Simulation summary

We ran r2SCAN+D3(BJ) on Y2Sc3In2N7 (yttrium scandium indium nitride) (space group R3m, no. 160) ((0001)-plane biaxial strain: -1.5%) and found that its energy relative to the unstrained structure is 8.015 meV atom⁻¹ and its mean in-plane stress (negative in compression) is -7.003 GPa.
When Ga3AlPAs3 (space group P3m1, no. 156) ((0001)-plane biaxial strain: +2%, cell clamped out of plane) is calculated with DFT-r2SCAN, the energy relative to the unstrained structure is 10.28 meV atom⁻¹ and the mean in-plane stress (negative in compression) is 3.550 GPa.
We ran PET-OMat-S+D3(BJ) (machine-learned potential) on LaAuSe2 (lanthanum gold selenide) (space group Pnnm, no. 58) ((010)-plane biaxial strain: -3%) and found that its energy relative to the unstrained structure is 4.887 meV atom⁻¹ and its mean in-plane stress (negative in compression) is -0.992 GPa.
When Cs2WO2S2 (space group C2/c, no. 15) ((001)-plane biaxial strain: -1.5%) is calculated with DFT-PBEsol, the energy relative to the unstrained structure is 1.132 meV atom⁻¹ and the mean in-plane stress (negative in compression) is -0.436 GPa.
When Cd2Hg2ZnS5 (cadmium mercury zinc sulfide) (space group I-4m2, no. 119) ((001)-plane biaxial strain: -1%) is calculated with DFT-r2SCAN, the energy relative to the unstrained structure is 0.786 meV atom⁻¹ and the mean in-plane stress (negative in compression) is -0.523 GPa.
We ran mBEEF on In2GaP3 (space group I-4m2) (-1.5% biaxial strain in the (001) plane) and found that its energy relative to the unstrained structure is 3.802 meV atom⁻¹ and its mean in-plane stress (negative in compression) is -1.954 GPa.
When Ga4AlP4As (space group Imm2) (-1.6% biaxial strain in the (010) plane) is calculated with BEEF-vdW, the energy relative to the unstrained structure is 5.949 meV atom⁻¹ and the mean in-plane stress (negative in compression) is -2.753 GPa.
When cubic Na3Sb (space group Fm-3m) (+1% uniaxial strain along [001]) is calculated with MACE-MPA-0 (machine-learned potential), the energy relative to the unstrained structure is 0.036 meV atom⁻¹ and the uniaxial stress σ (positive in tension) is 0.045 GPa.
When intermetallic Ta2Co (space group I4/mcm, no. 140) ((110)-plane biaxial strain: -2%) is calculated with PET-OMAD-S (machine-learned potential), the energy relative to the unstrained structure is 8.972 meV atom⁻¹ and the mean in-plane stress (negative in compression) is -4.931 GPa.
When LaMnSbO6 (space group P312, no. 149) ((10-10)-plane biaxial strain: -3%) is calculated with MACE-MPA-0 (machine-learned potential), the energy relative to the unstrained structure is 16.14 meV atom⁻¹ and the mean in-plane stress (negative in compression) is -6.436 GPa.
When RbLaIn2Cl6 (rubidium lanthanum indium chloride) (space group R3, no. 146) ((10-10)-plane biaxial strain: -0.8%) is calculated with r2SCAN+rVV10+SOC, the energy relative to the unstrained structure is 0.086 meV atom⁻¹ and the mean in-plane stress (negative in compression) is -0.049 GPa.
When In2C3N6 (space group C2/m, no. 12) (under uniaxial strain of +3% in the [100] direction) is calculated with DFT-PBEsol, the energy relative to the unstrained structure is 1.984 meV atom⁻¹ and the uniaxial stress σ (positive in tension) is 1.805 GPa.
We ran DFT-PBEsol on HgBe3S2Se2 (space group Pmm2) (-1.6% biaxial strain in the (001) plane) and found that its energy relative to the unstrained structure is 3.354 meV atom⁻¹ and its mean in-plane stress (negative in compression) is -1.914 GPa.
When PdF4 (palladium fluoride) (space group Fdd2, no. 43) ((001)-plane biaxial strain: +0.8%) is calculated with r2SCAN+D3(BJ)-ATM, the energy relative to the unstrained structure is 0.504 meV atom⁻¹ and the mean in-plane stress (negative in compression) is 0.822 GPa.
We ran DFT (LDA) on Mg2AsP7 (space group P1, no. 1) ((001)-plane biaxial strain: -2%) and found that its energy relative to the unstrained structure is 5.713 meV atom⁻¹ and its mean in-plane stress (negative in compression) is -2.414 GPa.
We ran GAM on Ga6P2AsSb3 (space group P3m1, no. 156) (under uniaxial strain of +3.6% in the [0001] direction, other dimensions fixed) and found that its energy relative to the unstrained structure is 10.85 meV atom⁻¹ and its uniaxial stress σ (positive in tension) is 3.642 GPa.
We ran SG4 on GaAlAsSb (space group Pmm2, no. 25) ((001)-plane biaxial strain: -0.8%) and found that its energy relative to the unstrained structure is 1.030 meV atom⁻¹ and its mean in-plane stress (negative in compression) is -0.760 GPa.
When HfNb2N (hafnium niobium nitride) (space group P4/nmm, no. 129) ((001)-plane biaxial strain: +3%, cell clamped out of plane) is calculated with PET-MAD-S 1.6 (machine-learned potential), the energy relative to the unstrained structure is 28.98 meV atom⁻¹ and the mean in-plane stress (negative in compression) is 9.597 GPa.
When Cd2SnSiAs4 (space group I-42m, no. 121) (under uniaxial strain of +3.6% in the [100] direction, other dimensions fixed) is calculated with HSE12s, the energy relative to the unstrained structure is 8.766 meV atom⁻¹ and the uniaxial stress σ (positive in tension) is 2.955 GPa.
We ran PET-OMat-S (machine-learned potential) on intermetallic MnPd2Pb (space group Fm-3m, no. 225) ((001)-plane biaxial strain: +2.4%, cell clamped out of plane) and found that its energy relative to the unstrained structure is 12.39 meV atom⁻¹ and its mean in-plane stress (negative in compression) is 4.450 GPa.
We ran DFT-PBEsol on MgZnO2 (magnesium zinc oxide) (space group R3m, no. 160) ((0001)-plane biaxial strain: +2%, cell clamped out of plane) and found that its energy relative to the unstrained structure is 8.583 meV atom⁻¹ and its mean in-plane stress (negative in compression) is 5.872 GPa.
We ran DFT-PBEsol on Ag2Cu2TiTe4 (space group I-42m) (+1.5% biaxial strain in the (001) plane) and found that its energy relative to the unstrained structure is 2.286 meV atom⁻¹ and its mean in-plane stress (negative in compression) is 0.949 GPa.
We ran DFT-r2SCAN on Al4NAs3 (space group Amm2, no. 38) ((001)-plane biaxial strain: +1.5%) and found that its energy relative to the unstrained structure is 3.101 meV atom⁻¹ and its mean in-plane stress (negative in compression) is 1.726 GPa.
We ran SevenNet-l3i5+D3(BJ) (machine-learned potential) on In2Ga4PAs5 (space group Pmm2, no. 25) (under uniaxial strain of -3.6% in the [001] direction) and found that its energy relative to the unstrained structure is 5.244 meV atom⁻¹ and its uniaxial stress σ (positive in tension) is -1.835 GPa.
When InGaAsP (space group P-4m2, no. 115) (under uniaxial strain of +1.5% in the [001] direction, other dimensions fixed) is calculated with DFT-r2SCAN, the energy relative to the unstrained structure is 1.834 meV atom⁻¹ and the uniaxial stress σ (positive in tension) is 1.609 GPa.
When LaAgOSe (space group P4/nmm) (-2% uniaxial strain along [001]) is calculated with MACE-MPA-0 (machine-learned potential), the energy relative to the unstrained structure is 1.408 meV atom⁻¹ and the uniaxial stress σ (positive in tension) is -1.112 GPa.
We ran MACE-MPA-0 (machine-learned potential) on intermetallic NbCo4Al (space group F-43m, no. 216) (under uniaxial strain of -0.75% in the [001] direction) and found that its energy relative to the unstrained structure is 0.344 meV atom⁻¹ and its uniaxial stress σ (positive in tension) is -1.215 GPa.
When Ga4B2As3Sb3 (space group P3m1, no. 156) ((0001)-plane biaxial strain: +1.5%) is calculated with DFT-HSE06, the energy relative to the unstrained structure is 4.436 meV atom⁻¹ and the mean in-plane stress (negative in compression) is 2.034 GPa.
When hexagonal CdS (under uniaxial strain of -2% in the [0001] direction) is calculated with AM05, the energy relative to the unstrained structure is 2.250 meV atom⁻¹ and the uniaxial stress σ (positive in tension) is -1.266 GPa.
When half-Heusler TiIrSb (space group F-43m) (-1.2% uniaxial strain along [110]) is calculated with PET-OMAD-S+D3(BJ) (machine-learned potential), the energy relative to the unstrained structure is 0.917 meV atom⁻¹ and the uniaxial stress σ (positive in tension) is -1.403 GPa.
When MnP-type NiSi (space group Pnma) (+3% biaxial strain in the (001) plane) is calculated with PET-OMat-S (machine-learned potential), the energy relative to the unstrained structure is 15.18 meV atom⁻¹ and the mean in-plane stress (negative in compression) is 6.504 GPa.
We ran DFT-r2SCAN on Hf4SnPbAs6 (hafnium tin lead arsenide) (space group I-42m, no. 121) ((100)-plane biaxial strain: -0.8%) and found that its energy relative to the unstrained structure is 2.147 meV atom⁻¹ and its mean in-plane stress (negative in compression) is -2.185 GPa.